Calculated properties

Compound	Space group	Method	Density ρ [g/cm^3]	Energy relative to competing phases [meV/atom]	Cohesion energy [eV atom⁻¹]	Density of states at the Fermi level [per eV per atom]
Mn3GaC	Pm-3m	r2SCAN	6.48	-9	4.18	0.46